First-principles data

r2SCAN meta-GGA gives Mo_Ga in ordered Ga0.25Al0.75P (P-43m) (an ordered alloy) (remark: this charge state isn't settled) a Bader charge of the Mo atom (defect charge 0) of 1.01 e.